Relaxed structures from a DFT study of Hg on Ti's site in TiO2 (P42/mnm)

They can include metastable forms and reference structures, such as a clean host or a free molecule. Learned potentials proposed many of the starting structures, and made any amorphous part.

A periodic cell (HgO96Ti47, charge -1, net moment 1 μB), relaxed in HSE06:
144
Lattice="0 9.1924 8.8595 9.1924 0 -8.8595 0 9.1924 -8.8595" pbc="T T T"
Ti 9.111 9.21 -14.778
O 7.816 7.809 -14.687
O 5.534 8.341 -13.338
O 8.284 10.103 -13.261
Ti 4.545 9.193 -11.881
O 7.779 7.788 -11.778
Ti 9.113 9.161 -11.808
O 6.026 10.613 -11.81
O 7.789 12.396 -11.817
Ti 6.877 6.776 -10.387
O 5.446 8.232 -10.356
O 3.742 10.075 -10.362
Ti 6.985 11.582 -10.36
O 8.297 5.468 -10.34
O 8.299 10.104 -10.322
O 5.494 12.877 -10.341
O 8.349 14.698 -10.324
Ti 4.86 9.231 -8.954
O 7.788 3.205 -8.857
Ti 9.15 4.636 -8.86
O 6.027 5.989 -8.855
O 7.791 7.798 -8.864
O 7.797 12.395 -8.851
Ti 4.639 13.74 -8.863
O 6.011 10.639 -8.838
O 3.209 12.318 -8.843
O 3.171 8.564 -8.224
O 3.512 9.754 -7.48
O 8.269 0.918 -7.359
O 5.485 3.711 -7.354
O 8.306 5.484 -7.4
O 3.719 5.578 -7.396
Ti 6.948 6.921 -7.402
O 5.569 8.314 -7.373
O 8.295 10.104 -7.375
Ti 2.137 11.548 -7.422
Ti 6.978 11.469 -7.356
O 5.51 12.909 -7.388
Ti 6.879 16.076 -7.381
Ti 6.839 2.322 -7.348
O 0.812 8.297 -7.342
O 8.263 14.65 -7.344
Ti 2.217 6.873 -7.19
O 3.217 12.287 -5.959
O 6 1.418 -5.914
O 3.168 3.226 -5.921
O 7.784 3.198 -5.923
Ti 4.632 4.734 -5.921
O 5.993 6.014 -5.916
O 7.817 7.767 -5.903
O 1.392 10.586 -5.908
O 5.946 10.591 -5.944
O 7.775 12.38 -5.889
Ti 4.606 13.78 -5.933
Ti 9.089 13.778 -5.856
Ti 9.139 4.533 -5.844
O 1.388 6.024 -5.835
O 3.216 7.77 -5.775
Ti 4.728 9.091 -5.802
O 5.946 15.155 -5.828
O 3.744 0.959 -4.477
Ti 2.362 2.356 -4.46
O 8.265 5.446 -4.455
O 8.276 10.099 -4.459
Ti 2.346 11.422 -4.489
O 0.88 12.85 -4.473
Ti 6.862 16.099 -4.489
Ti 6.815 2.274 -4.4
O 0.896 3.705 -4.428
O 5.486 3.71 -4.437
O 3.706 5.491 -4.406
Ti 7.011 6.896 -4.394
O 0.897 8.32 -4.387
O 5.524 8.284 -4.403
O 3.719 10.058 -4.433
Ti 6.859 11.481 -4.371
O 5.481 12.856 -4.439
O 3.678 14.634 -4.439
O 8.298 14.668 -4.421
Ti 2.278 6.995 -4.328
O 1.314 15.115 -3.195
O 3.286 17.079 -3.235
O 3.193 3.187 -2.952
Ti 4.628 4.644 -2.984
O 6.011 5.989 -2.962
O 7.807 7.779 -2.98
O 5.987 10.588 -2.958
O 3.191 12.368 -2.967
O 7.773 12.376 -2.97
Ti 4.544 13.729 -2.98
O 6.003 15.172 -2.951
Ti 0.109 4.582 -2.943
O 1.395 5.994 -2.925
O 3.204 7.796 -2.907
Ti 4.604 9.226 -2.866
O 1.408 10.6 -2.941
Ti 0.079 13.8 -2.923
Ti 2.346 2.263 -1.483
O 0.9 3.7 -1.479
O 3.684 5.466 -1.476
O 0.887 8.302 -1.463
O 5.497 8.312 -1.48
O 3.706 10.099 -1.473
O 8.257 10.126 -1.492
Ti 2.232 11.448 -1.506
O 0.926 12.927 -1.46
O 5.506 12.854 -1.471
O 3.813 14.606 -1.473
O 0.817 17.624 -1.473
Ti 2.364 6.864 -1.402
Ti 6.882 6.883 -1.428
Ti 6.94 11.529 -1.447
Hg 2.378 16.174 -1.39
O 5.964 5.96 -0.086
O 7.797 7.823 -0.065
O 1.369 1.428 -0.022
O 1.396 5.991 -0.005
O 3.203 7.783 -0.013
Ti 0.022 9.135 -0.025
Ti 4.61 9.237 0.048
Ti 9.135 9.173 0
O 1.406 10.608 -0.011
O 5.995 10.605 0.006
O 3.193 12.399 0.02
Ti 4.605 13.743 -0.028
Ti 0.034 13.861 0.042
O 1.35 15.162 0.282
O 0.879 3.691 1.462
O 3.694 5.462 1.469
Ti 2.288 6.859 1.506
O 0.898 8.307 1.468
O 5.486 8.317 1.466
O 3.709 10.095 1.464
Ti 2.263 11.575 1.461
O 0.867 12.865 1.508
O 1.394 5.995 2.895
O 3.205 7.791 2.892
Ti 4.558 9.163 2.926
Ti 0.058 9.232 2.966
O 1.418 10.594 2.959
Ti 2.271 6.867 4.416
O 0.889 8.319 4.419
Ti 0.021 9.263 5.908
O 1.414 10.601 5.89

A periodic cell (HgO96Ti47), relaxed in HSE06:
144
Lattice="0 9.1924 8.8595 9.1924 0 -8.8595 0 9.1924 -8.8595" pbc="T T T"
O 7.768 7.816 -14.775
Ti 9.145 9.19 -14.745
O 8.363 5.587 -13.344
Ti 6.99 6.879 -13.29
O 8.304 10.085 -13.276
Ti 6.862 11.467 -13.244
O 7.783 7.787 -11.803
Ti 4.547 9.146 -11.829
O 5.997 10.595 -11.796
O 7.788 12.384 -11.796
Ti 9.18 13.77 -11.849
O 8.297 5.467 -10.349
Ti 6.879 6.966 -10.345
O 5.491 8.291 -10.331
O 3.685 10.083 -10.33
O 8.305 10.083 -10.336
Ti 6.903 11.479 -10.336
O 5.478 12.901 -10.337
O 8.296 14.692 -10.343
O 5.995 5.999 -8.855
O 3.199 7.793 -8.872
O 7.792 7.774 -8.864
O 1.403 10.593 -8.856
O 5.997 10.599 -8.876
O 7.789 12.388 -8.877
O 7.77 3.179 -8.786
Ti 4.628 4.645 -8.8
Ti 4.602 9.21 -8.825
Ti 9.169 18.303 -8.829
O 8.303 0.888 -7.363
O 5.485 3.714 -7.365
O 3.712 5.501 -7.382
O 8.286 5.475 -7.384
Ti 6.925 6.901 -7.386
Ti 2.347 6.96 -7.369
O 0.899 8.303 -7.382
O 5.495 8.307 -7.389
O 3.702 10.087 -7.39
O 8.301 10.083 -7.398
Ti 2.229 11.449 -7.377
Ti 6.905 11.529 -7.429
O 5.479 12.896 -7.397
O 8.32 14.695 -7.401
Ti 6.782 16.081 -7.384
Ti 6.828 2.215 -7.322
O 6.008 10.608 -5.958
O 7.812 12.409 -5.984
O 3.217 3.172 -5.918
O 7.776 3.184 -5.855
Ti 9.123 4.524 -5.929
Ti 4.64 4.63 -5.879
O 1.433 6.031 -5.929
O 5.997 6.003 -5.902
O 3.203 7.801 -5.912
O 7.785 7.781 -5.911
Ti 4.668 9.256 -5.885
O 1.408 10.597 -5.902
O 3.186 12.385 -5.909
Ti 4.594 13.786 -5.937
O 6.016 15.164 -5.896
O 5.976 1.38 -5.829
O 0.989 3.77 -4.485
Ti 2.304 6.891 -4.451
O 8.304 10.08 -4.451
Ti 6.976 11.555 -4.492
Ti 2.3 2.405 -4.428
O 5.487 3.71 -4.414
O 3.702 5.496 -4.429
O 8.295 5.487 -4.423
Ti 6.926 6.941 -4.434
O 0.897 8.301 -4.429
O 5.505 8.319 -4.43
O 3.722 10.103 -4.429
Ti 2.352 11.51 -4.438
O 0.888 12.893 -4.424
O 5.481 12.901 -4.447
O 3.695 14.677 -4.431
O 5.463 17.476 -4.412
O 7.934 12.534 -3.314
Ti 0.022 4.619 -2.957
O 1.432 6.03 -2.965
O 7.791 7.788 -2.96
Ti 0.078 9.24 -2.954
O 6.016 10.61 -3.028
O 3.189 12.387 -2.956
Ti 4.64 13.838 -3.012
O 6.012 15.18 -2.964
O 3.19 3.191 -2.942
Ti 4.62 4.616 -2.934
O 5.991 6.012 -2.947
O 3.206 7.803 -2.949
Ti 4.568 9.16 -2.911
O 1.417 10.588 -2.947
O 1.398 15.187 -2.943
O 3.182 16.971 -2.943
Ti 2.294 2.222 -1.493
O 0.863 3.695 -1.49
O 3.692 5.495 -1.478
Ti 6.915 6.833 -1.468
Ti 2.295 6.896 -1.477
O 0.9 8.295 -1.477
O 5.492 8.322 -1.464
O 3.731 10.093 -1.465
O 8.315 10.07 -1.477
Hg 6.895 11.488 -1.477
Ti 2.305 11.575 -1.468
O 0.909 12.9 -1.483
O 5.471 12.907 -1.478
O 3.713 14.672 -1.477
Ti 2.34 16.041 -1.477
O 0.874 17.506 -1.478
O 3.175 3.2 -0.006
Ti 4.508 4.535 -0.01
Ti 0.026 4.629 -0.043
O 1.389 5.986 -0.005
O 6.002 6.002 -0.012
O 3.162 7.761 0.011
O 7.773 7.798 0.012
Ti 0.034 9.227 -0.01
Ti 4.572 9.169 0.003
O 1.4 10.596 -0.011
O 3.201 12.369 0.01
Ti 0.042 13.834 0.016
O 1.412 15.204 -0.01
O 5.853 10.448 0.359
O 0.869 3.684 1.476
O 3.695 5.487 1.477
Ti 2.276 6.911 1.496
O 5.42 8.201 1.531
O 0.894 8.297 1.474
O 3.608 10.025 1.53
Ti 2.36 11.44 1.482
O 0.91 12.923 1.458
Ti 0.023 9.27 2.934
Ti 0.042 13.827 2.894
O 1.391 5.989 2.959
O 3.16 7.761 2.975
Ti 4.555 9.148 3.011
O 1.376 10.616 2.96
Ti 2.237 6.836 4.415
O 0.887 8.292 4.428
O 3.688 10.063 4.448
Ti 0.036 9.157 5.874
O 1.394 10.609 5.894

A periodic cell (HgO96Ti47, charge -1, net moment 1 μB), relaxed in HSE06:
144
Lattice="0 9.1924 8.8595 9.1924 0 -8.8595 0 9.1924 -8.8595" pbc="T T T"
O 7.783 7.795 -14.769
Ti 9.178 9.184 -14.758
O 8.305 5.506 -13.308
O 5.488 8.301 -13.282
O 8.303 10.079 -13.275
Ti 6.938 11.496 -13.266
Ti 4.587 9.187 -11.853
Ti 9.189 4.597 -11.782
O 7.796 7.781 -11.802
O 6 10.594 -11.794
O 7.795 12.389 -11.797
O 8.293 5.465 -10.33
Ti 6.873 6.965 -10.333
O 5.49 8.288 -10.339
O 3.691 10.087 -10.34
O 8.305 10.081 -10.335
Ti 6.875 11.453 -10.334
O 5.484 12.902 -10.337
O 8.302 14.697 -10.334
Ti 4.605 4.677 -8.854
O 3.189 7.786 -8.861
O 7.787 7.786 -8.87
O 6 10.598 -8.878
O 7.792 12.39 -8.878
O 7.789 16.976 -8.853
O 6.007 6 -8.847
Ti 4.534 9.131 -8.841
Ti 0.051 9.228 -8.837
O 1.403 10.605 -8.848
Ti 9.163 13.756 -8.825
O 7.923 3.328 -8.529
O 8.315 0.885 -7.373
O 5.481 3.718 -7.371
O 3.691 5.492 -7.368
Ti 2.246 6.857 -7.365
Ti 6.978 6.881 -7.382
O 0.895 8.287 -7.369
O 5.472 8.29 -7.397
O 3.693 10.069 -7.397
O 8.306 10.084 -7.397
Ti 6.854 11.486 -7.409
Ti 2.284 11.572 -7.382
O 5.486 12.902 -7.398
O 8.3 14.681 -7.391
Ti 6.896 16.143 -7.381
Ti 6.943 2.367 -7.336
O 8.353 5.575 -7.337
Ti 4.56 9.156 -5.954
O 5.986 10.583 -5.978
O 7.786 12.384 -5.962
O 3.198 3.187 -5.909
Ti 4.6 4.576 -5.91
O 1.398 5.994 -5.912
O 6.019 5.978 -5.915
O 3.174 7.77 -5.921
O 7.771 7.812 -5.9
Ti 9.155 9.185 -5.91
O 1.382 10.615 -5.915
O 3.215 12.369 -5.9
Ti 9.15 13.748 -5.908
Ti 4.568 13.767 -5.921
O 6.008 15.19 -5.904
O 6.004 1.406 -5.85
O 7.803 3.207 -5.834
O 5.436 8.216 -4.478
O 3.619 10.032 -4.478
Ti 6.86 11.439 -4.475
O 3.705 0.892 -4.422
O 0.909 3.709 -4.448
O 5.484 3.705 -4.416
O 3.699 5.489 -4.429
O 8.317 5.498 -4.416
Ti 2.32 6.865 -4.428
Ti 6.791 6.892 -4.43
O 0.891 8.297 -4.428
O 8.31 10.074 -4.442
Ti 2.293 11.387 -4.43
O 0.902 12.912 -4.416
O 5.476 12.907 -4.44
O 3.699 14.693 -4.446
Ti 6.874 16.013 -4.437
O 5.869 10.466 -3.29
O 7.832 12.43 -3.131
Ti 4.592 4.556 -2.952
O 1.402 5.996 -2.952
O 3.173 7.769 -2.963
O 7.782 7.789 -2.964
Ti 0.003 9.143 -2.951
Ti 4.586 9.184 -2.952
O 3.193 12.378 -2.964
Ti 0.003 13.793 -2.984
Ti 4.579 13.78 -2.982
O 1.409 15.197 -2.952
O 5.999 15.197 -2.963
O 3.198 16.986 -2.952
O 3.186 3.198 -2.943
O 6.001 6.002 -2.944
O 1.407 10.596 -2.942
Ti 2.367 2.28 -1.472
O 0.868 3.697 -1.471
O 3.701 5.497 -1.476
Ti 2.298 6.883 -1.479
Ti 6.974 6.881 -1.486
O 0.9 8.297 -1.477
O 5.501 8.33 -1.484
O 8.379 10.006 -1.477
O 3.734 10.097 -1.484
Hg 6.895 11.491 -1.476
Ti 2.285 11.569 -1.484
O 0.908 12.898 -1.474
O 5.409 12.975 -1.477
O 3.685 14.702 -1.475
Ti 2.268 16.054 -1.484
O 0.912 17.474 -1.479
O 3.189 3.192 -0.012
Ti 0.019 4.614 -0.009
Ti 4.633 4.665 -0.007
O 1.426 6.023 0.009
O 5.995 6.011 -0.008
O 3.198 7.796 0
Ti 4.609 9.203 -0.04
Ti 0.044 9.255 -0.003
O 1.413 10.593 -0.007
O 3.187 12.386 0.007
O 1.399 15.19 -0.004
O 5.96 10.555 0.179
O 0.978 3.757 1.523
O 3.707 5.496 1.475
Ti 2.309 6.946 1.47
O 0.9 8.303 1.475
O 5.486 8.284 1.495
O 3.689 10.083 1.495
Ti 2.359 11.491 1.48
O 0.891 12.898 1.468
Ti 4.65 9.244 2.949
Ti 0.059 4.655 2.991
O 1.422 6.02 2.967
O 3.199 7.796 2.958
O 1.401 10.605 2.955
Ti 2.341 6.931 4.416
O 0.904 8.296 4.414
Ti 2.223 11.474 4.423
Ti 0.024 9.147 5.897
O 1.408 10.594 5.896
